Simulation summary

Al2Ga2TeSe2S (space group Pm) was studied in mTASK (remark: doubtful), where its electron band mass equals 0.44 m₀. Within HSE06 hybrid DFT, Cd3Zn4Se7 (space group R3m) ((0001)-plane biaxial strain: +2%, cell clamped out of plane) is found to have an average distance from each atom to its closest neighbor of 2.540 angstrom, a shortest Cd nearest-neighbour distance of 2.641 angstrom and a maximum first-shell Cd–neighbour separation r_max of 2.675 angstrom. CaPtH4 (space group Immm) was studied in r2SCAN meta-GGA, where its cell volume per atom equals 10.8 Å3/atom. Nb2GaSb3 (space group P-4m2) was studied in HISS, where its cell volume per atom equals 19.9 Å3/atom. Within HLE17, SnPb3O6 (space group R3) is found to have an orientationally averaged effective hole mass (harmonic average) of 1.410 m₀. CdHg4Zn3S8 (space group R3m) was studied in DFT (PBEsol), where its bulk modulus B_0 equals 65 GPa. Within r2SCAN meta-GGA, MgAg2SiSe4 (space group Pmn21) is found to have an ε_s of 8.4. Within r2SCAN0, YAgS2 (space group C2/m) is found to have a calculated energy gap of 4.00 eV.